Computed values

crystal & symmetry & system & theory & remark & result \\
\hline
CdHg6S2SeTe4 & Cm, no. 8 & - & DFT-PBEsol & - & cell volume per atom 30.7 Å³/atom \\
NiTi2W & Fm-3m, no. 225 & V_Ti (q = 0) center, 32 atoms per supercell, pure elements as reference & DFT-PBEsol & - & energy of formation 4.11 eV \\
Ag5I6Li & P31m, no. 157 & - & DFT-PBEsol & - & bulk modulus K 28 GPa \\
CaScZn4 & F-43m, no. 216 & Ag_Zn center, 1 out of 16 & DFT-PBEsol & - & near-Fermi-level density of states (DOS, window half-width ≈ 0.4 eV) 0.576 states/eV per atom \\
Si2Ta & P3_212, no. 153 & W_Si center, 1 out of 18 & rev-vdW-DF2 & doubtful: it includes the strain energy of another functional's geometry & substitution energy 2.31 eV \\
AlMnPt & P6_3/mmc, no. 194 & (11-20) facet, 8.6 Å thin film & DFT-r2SCAN & - & magnetization M 1.35 Bohr magnetons per atom \\
Hf5Ir3 & P6_3/mcm, no. 193 & Zr_Hf center (8-fold site), 1 out of 20 & DFT-HSE06 & - & near-Fermi-level density of states (DOS, window half-width ≈ 0.4 eV) 0.696 states/eV per atom \\
CuRh2Zr & P4/mmm, no. 123 & Pt_Cu center, 1 out of 8 & HISS & doubtful & near-Fermi-level density of states (DOS, window half-width ≈ 0.4 eV) 0.477 states/eV per atom \\
TlHBr2 & I4/mcm & (100) surface, 3.7 Å film & DFT-HSE06 & - & computed minimum direct band gap 4.016 eV \\
Al4Co2TaTi & P4mm, no. 99 & Zr_Ta center, 1 out of 4 & DFT-PBEsol & - & near-Fermi-level density of states (DOS, window half-width ≈ 0.4 eV) 0.723 states/eV per atom \\
NiSiZr & Imm2, no. 44 & Nb_Zr center (site 1 of 2), 1 out of 8 & DFT-PBEsol & - & near-Fermi-level density of states (DOS, window half-width ≈ 0.4 eV) 0.565 states/eV per atom \\
O4OsRb2 & I-42m, no. 121 & (101) facet, 15.2 Å thin film & DFT-HSE06 & - & surface energy 0.11 J/m2 \\
Co4PdZr & F-43m, no. 216 & C_i (q = 0) center, 24 atoms/cell & DFT-r2SCAN & - & displacement d_max of the most displaced host atom 0.396 Å \\
Ag2BaHfSe4 & I222, no. 23 & (001) facet, 12.7 Å thin film & DFT-HSE06 & - & computed bandgap 2.12 eV \\
GaAl4N5 & Cm & neutral N-on-Al antisite (site 1 of 4), 50-atom cell, from the pure elements & MACE-MPA-0 (machine-learned potential) & - & energy of formation 9.74 eV \\
AlGaSe3 & C2/m, no. 12 & two-dimensional crystal, thickness 1 layer & HSEsol & - & electron affinity χ 4.26 eV \\
N6Nb4TaZr & P3m1, no. 156 & Sb_Nb center (site 4 of 4), 1 out of 16 & r²SCAN-L & doubtful: it includes the strain energy of another functional's geometry & substitution energy 6.40 eV \\
NiAgSe3 & C2/m & (010) surface, 17.3 Å film & DFT-r2SCAN & - & surface energy 0.79 J/m2 \\
MgAl6HfN8 & C2/m & - & DFT-HSE06 & - & computed max. energy gap near EF 2.409 eV; computed E_LUMO − E_HOMO 2.409 eV \\
AsMnMo & F-43m, no. 216 & (110) facet, 11.9 Å thin film & DFT (LDA) & - & magnetization M 0.24 Bohr magnetons per atom \\
MgPdPt6 & Fm-3m, no. 225 & Pt_Pd (q = 0) center, 32 atoms/cell & DFT-HSE06 & - & near-Fermi-level density of states (DOS, window half-width ≈ 0.4 eV) 0.755 states/eV per atom \\
AuBa2Se & Pmmn, no. 59 & (100) facet, 9.1 Å thin film & DFT (LDA) & doubtful: it includes the strain energy of another functional's geometry & surface energy 0.71 J/m2 \\
Al3Co3NbW & P4mm, no. 99 & - & DFT-PBEsol & - & computed bandgap 0.00 eV \\
Ir2MgNb2 & P4/mbm, no. 127 & - & r²SCAN+SOC & - & ΔEf -0.46 eV/atom \\